BaBiCuS3 (Cmcm) by optPBE-vdW → 50th-percentile optical transition energy 4.117 eV
MgGaAlS3Se (Cm) by MVS → 50th-percentile optical transition energy 7.442 eV
LaBiO2Br2 (P4mm) by r²SCAN+rVV10 → 50th-percentile optical transition energy 6.623 eV
BaSbO3 (C2/m) by PBEsol → 50th-percentile optical transition energy 4.484 eV
ordered AgZnIn0.5Ga0.5S3 (P1) by PBEsol (remark: doubtful: it relaxed to a cell whose proportions differ from the given one's by over 8%) → 50th-percentile optical transition energy 5.057 eV, mixing energy relative to AgZnGaS3 and AgZnInS3 in the Cm structure 1.511 meV/atom
VSe2H (R3m) by HSE12 → 50th-percentile optical transition energy 4.253 eV
PbTa2V2O11 (R-3m) by HSE06 → 50th-percentile optical transition energy 8.010 eV
Cu2ZnZrSe4 (I-42m) by PBEsol → 50th-percentile optical transition energy 3.217 eV
antimony oxysulfide (P4/nmm) by r²SCAN+D4 → 50th-percentile optical transition energy 1.722 eV
Tl2CdTiO4 (I-4) by HSE06+BSE → 50th-percentile optical transition energy 5.394 eV
Cu2HgGeTeS3 (Cm) by r²SCAN → 50th-percentile optical transition energy 3.161 eV, mixing energy relative to Cu2HgGeS4 and Cu2HgGeTe4 in the I-42m structure 29.32 meV/atom
Bi2YInO6 (Pc) by HSE06 → 50th-percentile optical transition energy 7.623 eV
ordered Hf0.25Zr0.5Ti0.25SiO4 (P-4m2) by HSEsol → 50th-percentile optical transition energy 10.89 eV
Ag2HgSiS4 (Pmn2_1) by PBEsol → 50th-percentile optical transition energy 4.696 eV
Mg4Te3SO16 (P-43m) by PBEsol → 50th-percentile optical transition energy 8.959 eV
ordered Cd0.2Zn0.8O (I-4) by SCAN → 50th-percentile optical transition energy 5.745 eV
ordered Zn0.375Cd0.625Se0.125Te0.875 (Pmm2) by TASK → 50th-percentile optical transition energy 5.660 eV
calcium orthovanadate (R-3m) by PBEsol → 50th-percentile optical transition energy 7.047 eV
Ag2HgSiSe2Te2 (Aem2) by HSE06 → 50th-percentile optical transition energy 4.436 eV
ordered HgSi0.5Ge0.5O3 (R-3) by HSE06 → 50th-percentile optical transition energy 11.06 eV, mixing energy relative to HgGeO3 and HgSiO3 in the R-3c structure -0.669 meV/atom
Tl2InWO3F3 (R3) by r²SCAN → 50th-percentile optical transition energy 6.344 eV
beta-cristobalite-type germanium dioxide (I-42d) by HSE06+BSE → 50th-percentile optical transition energy 9.438 eV
arsenopyrite-type rhodium diphosphide (P2_1/c) by GW (G0W0 from r²SCAN) → 50th-percentile optical transition energy 4.048 eV
In2AlPAs2 (Pm) by TPSSh → 50th-percentile optical transition energy 4.625 eV
Be2Si2NAs3 (C2) by GW (G0W0 from r²SCAN) → 50th-percentile optical transition energy 5.434 eV
Sc2SiGeO7 (Imma) by HSE06 → 50th-percentile optical transition energy 10.83 eV
Ag3AsS4 (Pmn21) by revTPSS → 50th-percentile optical transition energy 4.201 eV
InSb2O4Br (P4/mmm) by rMS-RPBEl → 50th-percentile optical transition energy 5.661 eV
Ca4H7F (P-43m) by HSE06+BSE → 50th-percentile optical transition energy 4.807 eV
BaSiS3 (C2/m) by HSE12+SOC → 50th-percentile optical transition energy 8.224 eV
MgZn2Se2S (Cm) by HSE06 → 50th-percentile optical transition energy 7.074 eV
cadmium selenide (P4_2/mnm) by AM05 → 50th-percentile optical transition energy 4.228 eV